Computed values

The point defect Sc_Ba in cubic barium silicide (P4_332, cubic) (1 of 8 replaced) was studied in HSE06 hybrid DFT (remark: doubtful: it includes the strain energy of another functional's geometry), where its substitution energy equals 1.29 eV.
The point defect Pd_Ge in thortveitite-type indium digermanate (1 of 6 replaced) was studied in optB88-vdW (remark: doubtful: it includes the strain energy of another functional's geometry), where its substitution energy equals 5.93 eV.
Within TASK, rhombohedral HfTi5AlC3 (R3m, rhombohedral) is found to have a density of states within about 0.4 eV of the Fermi level of 0.410 states/eV per atom.
The neutral point defect Va_Ge in trigonal Sr3Ga3Ge2TaO14 (P321, trigonal) (cell size N_atoms = 46) was studied in HSE06 hybrid DFT, where its calculated gap between filled and empty levels equals 1.822 eV, its net spin moment of the cell equals 2 μB and its largest spin moment on one atom equals 0.611 μB.
Within r²SCAN+SOC, a neutral Ru vacancy (14-fold site) in V2MoRu3 (P4/mmm) (24-atom cell) is found to have a density of states within about 0.4 eV of the Fermi level of 0.898 states/eV per atom.
CsRbPdSe2 (C2/m) was studied in r2SCAN meta-GGA, where its shear modulus (Hill average) equals 11.97 GPa, its Young's modulus (Hill average) equals 31.57 GPa, its energy of mixing from Rb2PdSe2 and Cs2PdSe2 in the Immm structure equals 6.770 meV/atom, its Poisson's ratio (Hill average) equals 0.318, its longitudinal speed of sound in a polycrystal equals 2.960 km/s and its transverse speed of sound in a polycrystal equals 1.528 km/s.
rhombohedral Ru2CoNi(11-20) (R-3m, rhombohedral) (d_slab = 6.5 Å) was studied in r2SCAN meta-GGA, where its density of states within about 0.2 eV of the Fermi level equals 1.116 states/eV per atom, its spin polarisation near the Fermi level equals -9.18 % and its largest spin moment on one atom equals 2.015 μB.
Within r2SCAN meta-GGA, the neutral point defect Ir_Co in tetragonal W2IrCo (P4/mmm, tetragonal) (cell size N_atoms = 32) is found to have a mean outward shift of the defect site's first shell of neighbours of 0.030 Å and a largest shift of a host atom of 0.030 Å.